DFT results

Ag1 Pt1 Ti1 (P2/m, #10); DFT-PBEsol; total magnetic moment per atom 0.21 μB/atom
Al1 Co1 Ir2 (11-20) (P3m1, #156), film thickness 6.8 Å; DFT-PBEsol; total magnetic moment per atom 0.35 μB/atom
Ba1 Ca1 Mn2 O5 (P4/mmm, #123); DFT-PBEsol (remark: not the ground state); total magnetic moment per atom 0.86 μB/atom
Fe1 Mn2 Ni4 Pd4 Pt1 (P1, #1); r²SCAN+rVV10; total magnetic moment per atom 1.30 μB/atom
Fe3 Mn1 Ni1 (11-20) (R3m, #160), film thickness 6.1 Å; DFT (LDA) (remark: doubtful); total magnetic moment per atom 1.46 μB/atom
Ga4 Mn3 (10-11) (R-3m, #166), film thickness 10.6 Å; DFT-r2SCAN; total magnetic moment per atom 1.46 μB/atom
Mn1 Pd10 (100) (C2/m, #12), film thickness 13.4 Å; AM05; total magnetic moment per atom 0.50 μB/atom
FeCo3Pd2 (P3m1), (11-20) surface, 6.5 Å film; DFT-PBEsol; total magnetic moment per atom 1.51 μB/atom